First-principles data

Ru3P2 (space group P-3m1) by hybrid DFT (HSE06) => electronic DOS in a window of about ±0.4 eV centered on the Fermi energy 0.360 states/eV per atom
Sb2S2Te, sheet, two layers, parallel, S over S by HSE12s => valence band maximum below the vacuum level 6.12 eV